Computed values

orthorhombic FeCuO2 (space group Pna2_1, orthorhombic) / r²SCAN+rVV10 / energy of formation -1.17 eV per atom [experimental value: FeCuO2 (R-3m): formation enthalpy = -127.3 kcal/mol (single crystal, 298 K)]
cubic VAlSrBaO6 (space group F-43m, cubic) / r2SCAN / density 5.79 g/cm³ / energy above competing phases 156 meV/atom / cohesive energy 5.96 eV/atom
Y3BO6 (space group Cmc21) / PBE0 / computed least direct gap 6.95 eV / density 5.12 g/cm³
tetragonal TiMgH4 (space group P4/mmm, tetragonal) / r2SCAN / largest atomic moment 0.82 μB / magnetisation 0.00 T / size of the spin polarisation at Fermi level 0.0 % / lead of parallel spins over the best other order -110.8 meV per magnetic atom
orthorhombic SnBa2 (space group Pnma, orthorhombic) / r2SCAN / net moment 0.00 μB per atom
tetragonal BiI3 (space group P4_22_12, tetragonal) / PBE / energy of formation -0.29 eV per atom [experimental value: BiI3 (AsI3 type, R-3): formation enthalpy = -36 kcal/mol (298 K)]
cubic RhCoNb6 (space group Pm-3, cubic) / PBE / volume 16.8 Å³ per atom
MnGe2F6 (space group Ibam) / r²SCAN+U / density 3.67 g/cm³
rhombohedral AcRb2Se2 (space group R-3m, rhombohedral) / r²SCAN+rVV10 / volume 44.9 Å³ per atom
orthorhombic CuAgK2O4 (space group Amm2, orthorhombic) / r2SCAN / energy of formation -0.96 eV per atom
Lu3GaO6 (space group Cmc21) / HSE06 / net moment 0.00 μB per atom
orthorhombic IrBiSe2S (space group Pnma, orthorhombic) / r²SCAN+rVV10 / computed band gap 0.64 eV
cubic SnMgF6 (space group Fm-3m, cubic) / r²SCAN+rVV10 / energy of formation -3.19 eV per atom
cubic Be5W (space group F-43m, cubic) / r2SCAN / density 6.73 g/cm³ / energy above competing phases 343 meV/atom / cohesive energy 4.33 eV/atom / states at Fermi level 0.48 per eV per atom
orthorhombic MnNi2Se2 (space group Immm, orthorhombic) / r2SCAN / energy of formation -0.19 eV per atom
Li3Al3Te2O12 (space group R3) / r2SCAN / shear modulus 91 GPa / Young's modulus 231 GPa
hexagonal Ni2YbH7 (space group P6/mmm, hexagonal) / r2SCAN / energy of formation -0.19 eV per atom
trigonal SnHf2S5 (space group P3m1, trigonal) / PBE / volume 28.6 Å³ per atom
antifluorite Rb2O / PBE / energy of formation -0.89 eV per atom [experimental value: formation enthalpy = -330 kJ/mol (antifluorite, 298 K)]
orthorhombic VTi2C3 (space group Immm, orthorhombic) / r2SCAN / energy of formation -0.83 eV per atom
tetragonal RhNiCr (space group P4/mmm, tetragonal) / r2SCAN / density 9.47 g/cm³ / energy above competing phases 56 meV/atom / cohesive energy 4.57 eV/atom / states at Fermi level 1.09 per eV per atom
monoclinic Fe2CuNaO4 (space group P2_1, monoclinic) / r2SCAN / energy of formation -1.45 eV per atom
Pb6Mg2Ge11O30 (space group P3) / a learned potential, quasi-harmonic to first order, on a structure that the potential relaxed and DFT didn't / mean linear thermal expansion at 300 K by a learned potential 6.1 10⁻⁶/K / mean linear thermal expansion from 300 to 1000 K by a learned potential 6.7 10⁻⁶/K / mean Grüneisen parameter at 300 K by a learned potential 0.22 / thermal pressure coefficient at 300 K by a learned potential 0.51 MPa/K / thermal expansion along a at 300 K by a learned potential 5.7 10⁻⁶/K / thermal expansion along b at 300 K by a learned potential 5.7 10⁻⁶/K
LuPO4 (space group I41/a) / r2SCAN / density 7.18 g/cm³ / energy above competing phases 78 meV/atom / cohesive energy 6.36 eV/atom [experimental value: LuPO4 (I41/amd): density = 6.53 g/cm³]
monoclinic PdS2Cl6 (space group C2/m, monoclinic) / HSE06 / computed band gap 2.40 eV
tetragonal CuNaS (space group P4/nmm, tetragonal) / r2SCAN / volume 16.6 Å³ per atom
tetragonal NiCsF4 (space group P4/mmm, tetragonal) / r²SCAN+U / largest atomic moment 0.88 μB / magnetisation 0.00 T / lead of parallel spins over the best other order -7 meV per magnetic atom
TiNiSi-type LaPtSn (space group Pnma) / PBE / net moment 0.00 μB per atom
tetragonal NpTl3F8 (space group I4/mmm, tetragonal) / r2SCAN (remark: the magnetic order is undecided) / largest atomic moment 1.84 μB / magnetisation 0.10 T / lead of parallel spins over the best other order 0.0 meV per magnetic atom
orthorhombic InPt2ScLu (space group Imm2, orthorhombic) / r2SCAN / density 11.95 g/cm³ / energy above competing phases 96 meV/atom / cohesive energy 5.51 eV/atom / states at Fermi level 0.45 per eV per atom
Ga2AsP (space group P3m1) / HSE06 / computed least direct gap 1.61 eV / density 4.70 g/cm³ / energy above competing phases 20 meV/atom [experimental value: GaP0.5As0.5 (alloy, F-43m): smallest direct gap = 2.04 eV (polycrystal, 1e+17 carriers per cm³, 300 K, electroreflectance)]
Be(BF4)2 (space group I4122) / r2SCAN / net moment 0.00 μB per atom